Computed values

When Au diffusing by the vacancy mechanism in WC (P-6m2, No. 187) (on the C sublattice, in a pair with one C vacancy) is calculated with r2SCAN (remark: this method missed its lab check; an upper bound), the Ea for diffusion at constant cv is 3.30 eV. We ran RPBE on r2SCAN geometries on In migration by the vacancy mechanism in RhAl (Pm-3m) (on Rh's site, paired with a vacancy of Rh) (remark: the same calculation in r2SCAN missed its lab check; may not be converged with the cell's size; an upper bound) and found that its Ea for diffusion at constant cv is 2.81 eV. When Zn migration by the vacancy mechanism in NiSi2 (Fm-3m) (on Si's site, paired with a vacancy of Si) is calculated with PBEsol on r2SCAN geometries (remark: the same calculation in r2SCAN missed its lab check; an upper bound), the Ea for diffusion at constant cv is 1.46 eV. We ran PBEsol on r2SCAN geometries on Hf diffusing by the vacancy mechanism in NbN (P-6m2, No. 187) (on the Nb sublattice, in a pair with one Nb vacancy) (remark: the same calculation in r2SCAN missed its lab check) and found that its Ea for diffusion at constant cv is 2.83 eV.